Q: What does rev-vdW-DF2 give for adsorbed SiHBr3 on silicon-terminated MoSi2(10-11) (hexagonal polymorph)?
A: The longest intra-adsorbate Br-Si bond length is 2.23 Å and the silicon–hydrogen bond length in the adsorbate is 1.48 Å.